We ran r2SCAN+U on Mn2O3F (space group #63) and found that its mean Bader atomic volume of manganese is 7.2 Å^3, its mean Bader atomic volume of oxygen is 11.6 Å^3 and its mean Bader atomic volume of fluorine is 10.7 Å^3.
We ran r2SCAN on MnCoGe4 (space group #87) and found that its mean Bader atomic volume of manganese is 11.7 Å^3, its mean Bader atomic volume of cobalt is 11.9 Å^3 and its mean Bader atomic volume of germanium is 16.8 Å^3.
When Ni2PtSb6 (space group #162) is calculated with r2SCAN, the mean Bader atomic volume of nickel is 13.8 Å^3, the mean Bader atomic volume of platinum is 24.0 Å^3 and the mean Bader atomic volume of antimony is 24.5 Å^3.
When C14H32N6 (space group #2) is calculated with r2SCAN+rVV10, the mean Bader atomic volume of carbon is 7.3 Å^3, the mean Bader atomic volume of hydrogen is 6.3 Å^3 and the mean Bader atomic volume of nitrogen is 12.0 Å^3.
When Rb2NaUCl6 (space group P21/c) is calculated with r2SCAN+U, the mean Bader atomic volume of rubidium is 29.3 Å^3, the mean Bader atomic volume of sodium is 9.3 Å^3, the mean Bader atomic volume of uranium is 21.5 Å^3 and the mean Bader atomic volume of chlorine is 36.8 Å^3.
We ran r2SCAN on YNiZn (space group #51) and found that its mean Bader atomic volume of yttrium is 15.8 Å^3, its mean Bader atomic volume of nickel is 18.8 Å^3 and its mean Bader atomic volume of zinc is 19.0 Å^3.
We ran r2SCAN on CuHf4S8 (space group #216) and found that its mean Bader atomic volume of copper is 14.2 Å^3, its mean Bader atomic volume of hafnium is 12.3 Å^3 and its mean Bader atomic volume of sulfur is 26.5 Å^3.
We ran r2SCAN+rVV10 on C12H14N4O8P2 (space group P-1) and found that its mean Bader atomic volume of carbon is 10.1 Å^3, its mean Bader atomic volume of hydrogen is 3.8 Å^3, its mean Bader atomic volume of phosphorus is 2.9 Å^3, its mean Bader atomic volume of oxygen is 17.5 Å^3 and its mean Bader atomic volume of nitrogen is 18.1 Å^3.
When C12H12Br6N6Re (space group #2) is calculated with r2SCAN+rVV10, the mean Bader atomic volume of rhenium is 15.1 Å^3, the mean Bader atomic volume of carbon is 10.3 Å^3, the mean Bader atomic volume of nitrogen is 11.9 Å^3, the mean Bader atomic volume of hydrogen is 5.2 Å^3 and the mean Bader atomic volume of bromine is 36.4 Å^3.
We ran r2SCAN on GdOs2B2 (space group #70) and found that its mean Bader atomic volume of gadolinium is 16.8 Å^3, its mean Bader atomic volume of osmium is 19.3 Å^3 and its mean Bader atomic volume of boron is 9.1 Å^3.
When Ti2Pd9Cu (space group #123) is calculated with r2SCAN, the mean Bader atomic volume of titanium is 9.4 Å^3, the mean Bader atomic volume of palladium is 16.1 Å^3 and the mean Bader atomic volume of copper is 11.8 Å^3.
When YbBe2Si2 (space group #129) is calculated with r2SCAN, the mean Bader atomic volume of ytterbium is 14.8 Å^3, the mean Bader atomic volume of beryllium is 3.0 Å^3 and the mean Bader atomic volume of silicon is 25.0 Å^3.
When V5GaAl2 (space group #139) is calculated with r2SCAN, the mean Bader atomic volume of vanadium is 12.9 Å^3, the mean Bader atomic volume of gallium is 17.4 Å^3 and the mean Bader atomic volume of aluminum is 14.9 Å^3.
When CsVS3 (space group #2) is calculated with r2SCAN+rVV10, the mean Bader atomic volume of cesium is 36.8 Å^3, the mean Bader atomic volume of vanadium is 9.6 Å^3 and the mean Bader atomic volume of sulfur is 29.3 Å^3.
When SrPtGa (space group #194) is calculated with r2SCAN, the mean Bader atomic volume of strontium is 19.2 Å^3, the mean Bader atomic volume of platinum is 32.8 Å^3 and the mean Bader atomic volume of gallium is 20.3 Å^3.
We ran r2SCAN on Ba3PdAg3 (space group C2/m) and found that its mean Bader atomic volume of barium is 31.5 Å^3, its mean Bader atomic volume of palladium is 30.2 Å^3 and its mean Bader atomic volume of silver is 34.5 Å^3.
When KTlReCl6 (space group P-31c) is calculated with r2SCAN+rVV10, the mean Bader atomic volume of potassium is 22.1 Å^3, the mean Bader atomic volume of thallium is 33.2 Å^3, the mean Bader atomic volume of rhenium is 13.4 Å^3 and the mean Bader atomic volume of chlorine is 32.2 Å^3.
We ran r2SCAN+rVV10 on TlUTiTe5 (space group Pmma) and found that its mean Bader atomic volume of thallium is 33.5 Å^3, its mean Bader atomic volume of uranium is 21.7 Å^3, its mean Bader atomic volume of titanium is 10.9 Å^3 and its mean Bader atomic volume of tellurium is 37.5 Å^3.
When C10H13AgO2S2 (space group P-1) is calculated with r2SCAN+rVV10, the mean Bader atomic volume of silver is 19.9 Å^3, the mean Bader atomic volume of hydrogen is 6.5 Å^3, the mean Bader atomic volume of carbon is 10.5 Å^3, the mean Bader atomic volume of oxygen is 15.7 Å^3 and the mean Bader atomic volume of sulfur is 22.6 Å^3.
We ran r2SCAN+rVV10 on Cs4ThO4 (space group #12) and found that its mean Bader atomic volume of cesium is 34.6 Å^3, its mean Bader atomic volume of thorium is 19.1 Å^3 and its mean Bader atomic volume of oxygen is 16.6 Å^3.
When Ca2Ga3Al5 (space group #72) is calculated with r2SCAN, the mean Bader atomic volume of calcium is 14.9 Å^3, the mean Bader atomic volume of gallium is 30.6 Å^3 and the mean Bader atomic volume of aluminum is 16.2 Å^3.
When RbSr2RuO5 (space group #71) is calculated with r2SCAN, the mean Bader atomic volume of rubidium is 23.6 Å^3, the mean Bader atomic volume of strontium is 16.7 Å^3, the mean Bader atomic volume of ruthenium is 9.8 Å^3 and the mean Bader atomic volume of oxygen is 14.3 Å^3.
We ran r2SCAN on Ca2ZnIn8 (space group #123) and found that its mean Bader atomic volume of calcium is 14.6 Å^3, its mean Bader atomic volume of zinc is 17.9 Å^3 and its mean Bader atomic volume of indium is 28.8 Å^3.
We ran r2SCAN+rVV10 on Sr2LaSb2 (space group #164) and found that its mean Bader atomic volume of lanthanum is 26.7 Å^3, its mean Bader atomic volume of strontium is 24.0 Å^3 and its mean Bader atomic volume of antimony is 56.0 Å^3.